First-principles data

With optB88-vdW, we obtain for the (001) surface of Y2Ge3 (Immm) (12.5 Å film) (remark: doubtful: it includes the strain energy of another functional's geometry) a surface energy γ of 1.90 J m-2. Calculations on a (11-20) slab of Sc3HfPd4 (R-3m, No. 166) (4.6 Å thick film) with DFT (r2SCAN) yield a surface energy γ of 1.32 J m-2. Calculations on a (110) slab of Nb2CrMn (Fm-3m, No. 225) (4.3 Å thick film) with DFT (r2SCAN) yield a surface energy γ of 2.14 J m-2. Calculations on a (100) slab of VPt7 (I4/mmm, No. 139) (7.8 Å thick film) with DFT (LDA) (remark: doubtful: it includes the strain energy of another functional's geometry) yield a surface energy γ of 2.78 J m-2. Calculations on a (101) slab of Rb2TeO2F4 (I4/m, No. 87) (10.2 Å thick film) with DFT-PBEsol yield a surface energy γ of 0.10 J m-2. With DFT-PBEsol, we obtain for a (100) slab of Sr2CuO2ClBr (I4mm, No. 107) (9.8 Å thick film) a surface energy γ of 0.91 J m-2. Calculations on a (110) slab of ordered HgS0.5Se0.5 (I-42d, No. 122) (6.4 Å thick film) with DFT (r2SCAN) yield a surface energy γ of 0.25 J m-2. Calculations on a (010) slab of ordered Ge0.75Si0.25C (Cm, No. 8) (6.5 Å thick film) with hybrid DFT (HSE06) (remark: doubtful: it includes the strain energy of another functional's geometry) yield a surface energy γ of 1.03 J m-2. Calculations on a (100) slab of ordered Mg0.5Zn0.5O (Pna2_1, No. 33) (5.7 Å thick film) with MACE-MPA-0 (machine-learned potential) yield a surface energy γ of 1.05 J m-2. With DFT-PBEsol, we obtain for a (110) slab of RbAgC2 (P4/mmm, No. 123) (9.5 Å thick film) a surface energy γ of 0.14 J m-2. With PET-MAD-S 1.6 (machine-learned potential), we obtain for the (110) surface of W2Rh3Zn (P4/mmm) (5.9 Å film) a surface energy γ of 2.91 J m-2. Calculations on a (111) slab of Pd6Zn2B (Fm-3m, No. 225) (13.7 Å thick film) with DFT (r2SCAN) yield a surface energy γ of 1.38 J m-2.